Compound; Symmetry; Case; Method; Remark; Result
Cl loss from adsorbed SiHCl3 to give SiHCl2* and Cl* on Co/Si-terminated CoSi(100) with 20.5 atoms/nm² of predeposited Co; -; simulation cell of 1.17 nm² in the surface plane; r²SCAN+rVV10//rev-vdW-DF2; "not checked against measurements; the energy of spin polarization is rev-vdW-DF2's; it may split as it lands; an adsorbed state may be short-lived; the slab's lower magnetic state isn't used"; reaction energy with each species adsorbed separately -2.83 eV
amorphous In-Ga-Zn oxide (In:Ga:Zn = 1:1:2); -; "O atom (bonded to 4 Zn; 3.08 Å from the defect) at an O vacancy (charge 0; the missing O was bonded to 2 Ga and 1 Zn; nearest metals Ga at 1.5 Å, Ga at 1.7 Å, Zn at 2.0 Å, Zn at 3.5 Å and Ga at 3.6 Å)"; DFT-r2SCAN; "such values missed their lab check; a learned potential made the glass"; "¹⁷O quadrupolar coupling constant C_Q 2.03 MHz; electric field gradient asymmetry parameter 0.57"
gaseous V(OMe)4; -; name: tetramethoxovanadium; binary-encounter-Bethe (BEB) theory on Hartree-Fock orbitals with an ωB97M-V threshold; not checked against measurements; "rate coefficient for ionization by electron impact (Maxwell–Boltzmann distribution, k_BT_e = 2 eV) 2.9e-16 m³/s; rate coefficient for ionization by electron impact (Maxwell–Boltzmann distribution, k_BT_e = 3 eV) 2.5e-15 m³/s; rate coefficient for ionization by electron impact (Maxwell–Boltzmann distribution, k_BT_e = 5 eV) 1.8e-14 m³/s"
gas-phase formation of Nb(CH3)F4 and Ga(CH3)2F from NbF5 and Ga(CH3)3 via ligand exchange; -; -; collision-limit rate theory on ωB97M-V//ωB97X-D3(BJ); "not checked against measurements; no saddle was found, and the real rate may be far lower"; "upper limit to log10 of the reaction efficiency k/k_coll at 100 °C (high-pressure limit) -2.8; upper limit to log10 of the reaction efficiency k/k_coll at 200 °C (high-pressure limit) -2.0; upper limit to log10 of the reaction efficiency k/k_coll at 300 °C (high-pressure limit) -1.5; upper limit to log10 of the reaction efficiency k/k_coll at 400 °C (high-pressure limit) -1.1"
single Mg atom adsorbed at an A-type, square-microfaceted step of Cu(111); -; -; transition-state theory on r²SCAN+rVV10; this method missed its lab check on barriers; "per-path rate constant for hopping along the foot of the step at 25 °C 7.6e+09 s⁻¹; per-path rate constant for hopping along the foot of the step at 100 °C 2.6e+10 s⁻¹; per-path rate constant for hopping along the foot of the step at 250 °C 1.1e+11 s⁻¹"
gaseous B(allyl)Me2; -; name: (allyl)dimethylborane; binary-encounter-Bethe (BEB) theory on G0W0 levels//ωB97X-D3(BJ); not checked against measurements; "total ionisation cross section σ_ion for 70 eV electrons 16.7 Å²; total ionisation cross section σ_ion for 100 eV electrons 16.1 Å²; total ionisation cross section σ_ion for 200 eV electrons 12.5 Å²; total ionisation cross section σ_ion for 500 eV electrons 7.26 Å²; total ionisation cross section σ_ion for 1000 eV electrons 4.37 Å²"
a-Ga2O3; -; "O atom (bonded to 4 Ga; 3.42 Å from the defect) at an O vacancy holding two H (charge +2; as one H on metal and a hydroxyl; the missing O was bonded to 3 Ga; nearest metals Ga at 1.9 Å, Ga at 2.3 Å, Ga at 2.5 Å, Ga at 2.7 Å and Ga at 2.9 Å)"; LAK on r²SCAN geometries; "such values missed their lab check; a learned potential made the glass"; ¹⁷O quadrupolar coupling constant C_Q 2.33 MHz
NH2/NH-terminated amorphous Si3N4 (4.3 NH2/nm², 4.3 NH/nm²); -; band of the umbrella of CH3 bonded to N (6 modes per cell) at the reacting site after the step N-H* + Hf(NMe2)4 → N-Hf(NMe2)3* + HNMe2, lateral cell size 1.2 nm²; DFT-PBEsol; "not checked against measurements; one small patch, and a learned potential made the glass; the product may have lower forms"; absolute IR intensity A per cell (E-field perpendicular to the surface) 4.3 km/mol
Ir in place of one Ru atom 4.2 Å below the Ru(0001) surface; -; -; rev-vdW-DF2; -; "Ir z-coordinate relative to the top atoms of the clean slab (positive towards vacuum) -4.20 angstrom; Ir offset from the lattice site 0.00 angstrom; d_min(Ir–Ru) 2.66 angstrom; Bader charge on Ir -0.37 e; Δr_max (host atoms) 0.01 angstrom"
CoSi2; Fm-3m; brittle cleavage along a (111) sheet of Cu solutes occupying Co lattice sites, fluorite-type structure, 2.05 Cu per nm² (1 per 4 primitive surface cells), charge-neutral cell, cleaved between atomic planes 1.53 Å apart, Si-terminated on both sides; DFT-r2SCAN; -; ideal work of separation (rigid, fully separated) 3.331 J m-2
pristine monoclinic HfO2(001); -; "C atom (in C6H15O3Si; bonded to 3 H and C; one of 3 alike) of reacted Si(OEt)4 (split into C6H15O3Si (on Hf and O) and C2H5O (on Hf)), coverage = 0.95/nm2"; HSE06 ΔSCF on r²SCAN+rVV10 geometries; "not checked against measurements; the surface is metastable, as it has a lower form; other products may be lower"; C 1s CLS referenced to C bonded to 3 H and C in the free Si(OEt)4 molecule 0.66 eV
ferroelectric Pca2_1 ZrO2(001) film sandwiched between Ti-terminated TiN(111) electrodes under short-circuit conditions; -; 8 cation planes thick, rock-salt TiN strained to fit the film, abrupt single-domain model, polarization counted from cubic fluorite, with 1/2 O added for each outermost cation at its top interface, at the top electrode; PBEsol on r²SCAN+rVV10 geometries; "the same calculation in r2SCAN+rVV10 missed its lab check; a band edge is near the Fermi level in r2SCAN+rVV10, so carriers may spill into the film; electrons in the film probably pin an interface's barrier; includes any change in the interface's bonding"; Φn(P away from electrode) − Φn(P toward electrode) 0.17 eV
Si2N2O; Cmc21; Al on Si's site next to a vacancy of N, in its lowest form at each charge; DFT-HSE06; not checked against measurements; "defect relaxation volume in charge state -1 at EF = E_VBM 5.3 Å^3; ΔV_rel (q = -1, EF = EC) -4.0 Å^3"
CH3NCHC(CH2)OH* on NiSi(010) (Ni/Si termination, cell with b < a < c); -; -; optB88-vdW//rev-vdW-DF2; the same calculation in rev-vdW-DF2 missed its lab check on binding energies; "harmonic Gibbs free energy of adsorption at 10 Pa and 200 °C -1.21 eV; harmonic Gibbs free energy of adsorption at 10 Pa and 300 °C -0.90 eV; harmonic Gibbs free energy of adsorption at 10 Pa and 400 °C -0.60 eV"
SiBr3I adsorbed on Si-terminated HfSi(210) (axes b < c < a); -; -; RPBE//rev-vdW-DF2; "the same calculation in rev-vdW-DF2 missed its lab check on binding energies; an adsorbate has partly split; a pose with a barely broken bond is lower; some starts fell apart, so it may be short-lived"; "harmonic Gibbs free energy of adsorption at 10 Pa and 200 °C 0.06 eV; harmonic Gibbs free energy of adsorption at 10 Pa and 300 °C 0.30 eV; harmonic Gibbs free energy of adsorption at 10 Pa and 400 °C 0.54 eV"
amorphous gallium zinc oxide with an atomic Ga:Zn ratio of 2:1; -; "Ga atom (bonded to 4 O; 2.50 Å from the defect) at an O vacancy holding one H (charge -1; as H on metal; the missing O was bonded to 2 Ga and 1 Zn; nearest metals Ga at 1.7 Å, Zn at 2.0 Å, Ga at 2.5 Å, Zn at 3.0 Å and Ga at 3.1 Å)"; HSE06 on r²SCAN geometries; "such values missed their lab check; a learned potential made the glass; metals trap two of the electrons"; ⁷¹Ga quadrupolar coupling constant C_Q 32.0 MHz
CH2NH* → CHNH* + H*, Al/Cu-terminated θ-CuAl2(101); -; -; rev-vdW-DF2; not checked against measurements; reaction energy with each species adsorbed separately 0.42 eV
GaSb:Ge (F-43m, N_Ge = 5.5×10²⁰ cm⁻³, 3.12% of Ga sites); -; neutral dopants in a periodic supercell, lattice constants fixed at the undoped r2SCAN+rVV10 values, without SOC; TASK on r²SCAN geometries; not checked against measurements; "ΔE of the lowest split CBM level (doped minus undoped) -0.323 eV; spectral weight of the lowest sublevel of the split CBM 41 %; doping-induced energy shift of the second level from the bottom of the split CB edge manifold 0.055 eV; spectral weight of the second-lowest level of the split conduction band edge 56 %"
ZrSi2; Cmcm; random substitution of silicon by fluorine, 9% of Si sites, equivalent to 5.9 per 100 total lattice sites, no thermal vibrations, isotropic average; r²SCAN + Kubo-Greenwood on PBEsol geometries; many defects may have changed form on relaxing; "residual (zero-temperature) resistivity 224 μΩ·cm; residual resistivity per unit defect concentration 38 μΩ cm per % of sites"
amorphous In-Zn oxide (In:Zn = 1:5); -; "O atom (bonded to 2 In and 2 Zn; 2.86 Å from the defect) at an O vacancy holding one H (charge +1; as H on metal; the missing O was bonded to 2 In and 2 Zn; nearest metals Zn at 1.9 Å, In at 2.2 Å, In at 2.4 Å, Zn at 2.7 Å and Zn at 3.6 Å)"; DFT-r2SCAN; "such values missed their lab check; a learned potential made the glass"; "¹⁷O quadrupolar coupling constant C_Q 2.42 MHz; electric field gradient asymmetry parameter 0.10"
Mo; Im-3m; substitutional Cl-Cl pair on Mo sites, supercell with 108 lattice sites; RPBE on rescaled r²SCAN geometries; "not checked against measurements; the two sharing one site, which wasn't tried, may be lower; only an order of magnitude, with no vibrational entropy"; "log10 of the equilibrium association constant K = [XY]/([X][Y]) in dilute solution at 100 °C (pair and free-solute concentrations per host atom) 12.0; log10 of the equilibrium association constant K = [XY]/([X][Y]) in dilute solution at 400 °C (pair and free-solute concentrations per host atom) 6.7"
the aqueous cleavage of the Si-Ge bond of Si(GeH3)3-GeH3 (a cluster model of SiGe) by HF2⁻ with NH4⁺; -; 3 further explicit waters, etchant at 1 mol/L, its parts already together, direct path with no adduct; B3LYP-D4/C-PCM; "this method missed its lab check; ωB97M-V's barriers for Ge and SiGe are far above those from measured etch rates"; free energy difference at 25 °C between the two points that fix the ωB97M-V barrier (upper minus lower) 133.9 kJ/mol
aqueous H2O2/F⁻ oxidation of the Si-C bond of the cluster Si(OH)2F-CH2SiH3, modelling SiC or SiCO; -; 1 mol dm⁻³ preassociated etchant, 3 further water molecules treated explicitly, oxidation in more than one elementary step; r²SCAN-D4/SMD//B3LYP-D4; this method missed its lab check; "G(reactant complex) − G(separated reactants) at 25 °C -1.7 kJ/mol; Gibbs energy of activation for TS1 measured from the separated reactants (Si-O formation and H transfer, 25 °C) 41.9 kJ/mol; free energy ΔG of the reaction intermediate referenced to infinitely separated reactants (adduct, 25 °C) 33.5 kJ/mol; ΔG‡_TS2 vs. infinitely separated reactants, C-O formation, Si-C and O-O scission, H transfer, 25 °C 81.8 kJ/mol; Gibbs energy ΔG of the post-reactive complex relative to the reactants at infinite separation (25 °C) -302.3 kJ/mol"
ordered Hf0.5Zr0.5O2; Pc; complex of Al incorporated on the Hf sublattice and C incorporated on the O sublattice, polar orthorhombic phase, Hf and Zr in alternate (001) planes, charge 0, spin 1/2, on the O site with 2 Hf and 1 Zr at a mean 2.11 Å, about C1 symmetry, nucleus: Al with 3 O at 1.77 to 1.85 Å and 1 C at 1.93 Å, part of the defect, 1.93 Å from the atom with the most spin; PBEsol on HSE06 geometries; -; "quadrupole coupling constant CQ(²⁷Al) -18.3 MHz; integrated spin magnetization in the atom's Voronoi volume 0.013 electrons"